crystal; system; method; remark; isotropic ²⁷Al HFCC [MHz]; ²⁷Al anisotropic hyperfine constant b (A∥ = a + 2b) [MHz]
corundum (Al2O3); complex of Ge at the Al position and La at the Al position (GeAl–LaAl), charge 0, spin 1/2, about C1 symmetry, nucleus: Al with 6 O at 1.80 to 2.01 Å, 3.03 Å from the atom with the most spin; HSE06; "this charge is never the stable one; the isotropic part lacks core polarization"; -4.00; 0.47
wurtzite AlN; complex of Ca at the Al position and Mg at the Al position (CaAl–MgAl), charge 0, spin 1, about Cs symmetry, nucleus: Al with 4 N at 1.86 to 1.94 Å, 1.94 Å from the atom with the most spin; HSE06; "the ground state is unsure; the isotropic part lacks core polarization"; -10.8; 0.48